Simulation summary

[r2SCAN meta-GGA] Sc4GeCAs in I4mm: resistivity–mean free path product along the worst axis = 24.1 ×10⁻¹⁶ Ω m²
[r2SCAN meta-GGA] Na2SrAg2As2 in R-3m: imaginary part of the interband dielectric function at 3 eV = 13, imaginary part of the interband dielectric function at 5 eV = 7.1